Calculated properties

crystal & space group & system & functional & remark & result \\
\hline
AuHS & Aem2 & sheet, 2 layers & HSE06+D3 & - & thickness excluding van der Waals radii 9.009 angstrom; average interlayer spacing 5.130 angstrom \\
KAg2PSe4 & I-42m & - & DFT-HSE06 & - & formation energy per atom -0.49 eV per atom \\
Mg$_{3}$Pd$_{4}$As & C2/m, No. 12 & - & DFT-PBEsol & - & mean atomic volume 15.4 A^3/atom \\
NbTe4 & C2/c & Co substituting for Nb, 1 in 6 & DFT-PBEsol & - & unit cell dimension a 9.184 angstrom; b 9.172 angstrom; lattice constant c 6.825 angstrom; mean distance between the dopant and its 8 nearest neighbours 2.768 angstrom; ΔV$_{atom}$/V$_{atom}$ 0.361 % \\
Mg$_{3}$V$_{2}$O$_{8}$ & R$\bar{3}$m, No. 166 & - & HSE06+BSE & - & exciton binding energy (lowest direct state) 1.608 eV; energy of the lowest optically active exciton 3.504 eV; real part of the complex refractive index at 589 nm with excitonic effects 2.086 \\
ordered MgS$_{0.5}$Te$_{0.5}$ & R3m, No. 160 & neutral S vacancy defect, 64-atom cell, chemical potentials of the pure elements & r2SCAN+D3(BJ) & - & formation enthalpy 5.00 eV \\
Ca$_{3}$InN$_{3}$ & Cmcm, No. 63 & neutral N self-interstitial, 28-atom cell, chemical potentials of the pure elements & AM05 & doubtful: it includes the strain energy of another functional's geometry & formation enthalpy 0.77 eV \\
D022 WNi$_{3}$(100) surface & - & slab thickness = 8.9 Å & optB86b-vdW & doubtful: it includes the strain energy of another functional's geometry & specific surface energy 3.08 J m-2 \\